reaction SiBr3Cl* → SiBr2Cl* + Br* on Si-terminated ZrSi2(021) (axes c < a < b) / harmonic transition-state theory on r2SCAN+rVV10//rev-vdW-DF2 (remark: the same calculation in rev-vdW-DF2 missed its lab check on barriers) / log10 of the forward rate constant in s⁻¹ at 200 °C: 9.8 / log10 of the forward rate constant in s⁻¹ at 300 °C: 10.3 / log10 of the forward rate constant in s⁻¹ at 400 °C: 10.7 / log₁₀(k_−1/s⁻¹), reverse step, per site with θ = 1 for each reacting adsorbate, T = 300 °C: -7.1 / common logarithm of the reaction probability per molecule striking the surface from the gas at 300 °C: -2.8